{"formula": "Sc4Al3GaO12", "sg": "R3", "xc": "PBE", "remark": "doubtful: it includes the strain energy of another functional's geometry", "energy of mixing from ScGaO3 and ScAlO3 in the R32 structure [meV/atom]": 0.160}